Computed values

Formula  Space group  System  Method  Remark  Result
ZnHgV2O7  No. 5  C2-ordered, unlike-pair fraction 33%  r²SCAN  -  m_h* (harmonic average over directions) 2.293 mₑ; median optical excitation energy 5.849 eV; total energy minus that of the C2 configuration in which 100% of pairs are unlike 30.29 meV atom⁻¹
K2In3  I4/mmm  -  r²SCAN+D3(BJ)-ATM  -  average volume per atom 35 Å³/atom
ordered GaP0.5As0.5  No. 164  -  HSE  -  DOS near E_F (about ±0.4 eV) 0.268 states/eV per atom
Pb2AlNbO6  No. 225  -  rSCAN  -  m_h* (harmonic average over directions) 0.446 mₑ
ordered Rb2Zn0.5Cd0.5Ge0.5Sn0.5  No. 8  Cm-ordered, unlike-pair fraction 67%  GGA-PBEsol  -  total energy minus that of the Cm configuration in which 100% of pairs are unlike 1.460 meV atom⁻¹
Ta2Mn  No. 139  -  GGA-PBEsol  -  lowest optical-branch frequency at the BZ center (negative for an imaginary mode) 151.5 cm⁻¹
fcc Ar  No. 225  -  LDA  doubtful  m_h* (harmonic average over directions) 3.371 mₑ
W3Pt  No. 223  -  vdW-DF-cx  -  DOS near E_F (about ±0.2 eV) 0.916 states/eV per atom
TiSn3S7Te  No. 156  -1.2% [11-20] uniaxial strain  rev-vdW-DF2  -  strain-induced change in total energy 0.378 meV atom⁻¹; uniaxial stress (tension positive) -0.681 GPa
Ir4Pt6Ni2CuAu3  No. 1  under 6 GPa  BEEF-vdW  -  average volume per atom 15 Å³/atom
Hf6PtSn  P3  -  r²SCAN  -  DOS near E_F (about ±0.4 eV) 0.780 states/eV per atom; energy relative to the P-3 ordering 0.236 meV atom⁻¹
TaHg5  No. 123  -  SevenNet-l3i5 (machine-learned potential)  doubtful: it relaxed to a cell whose proportions differ from the given one's by over 8%; without LO-TO splitting  top zone-centre optical mode 116 cm⁻¹
Hf3RuRh2  P4/mmm  at 8 GPa  PET-OMat-S (machine-learned potential)  -  average volume per atom 17 Å³/atom
Al2ZrO5  No. 63  -  r²SCAN  -  bulk modulus 171 GPa
KGaSiS4  I-4  I-4 order with 100% unlike pairs  r²SCAN  -  calculated electronic band gap 3.6 eV
Cd2Zn4STe2Se3  Cm  -2% biaxial strain in the (001) plane  HSE  -  calculated minimum vertical band gap 1.798 eV; strain-induced change in total energy 7.749 meV atom⁻¹; mean in-plane stress σ_∥ (positive = tensile) -2.226 GPa